Simulation summary

LDA (VWN) gives Ta3Mo2CrN6 in P3m1 an electronic DOS in a window of about ±0.4 eV centered on the Fermi energy of 0.434 states/eV per atom.
MACE-MPA-0 (machine-learned potential) predicts that BAlN2 in P3m1 has an average volume per atom of 8.3 Å³/atom.
DFT-PBEsol predicts that orthorhombic Ni₂GaSb in No. 31 (remark: doubtful) has a maximum distance from Ni to its first-shell neighbors of 3.017 Å.
SevenNet-0 (machine-learned potential) gives hexagonal WCo in No. 187 a lowest optical phonon frequency at Γ (imaginary shown as negative) of 106.2 cm-1.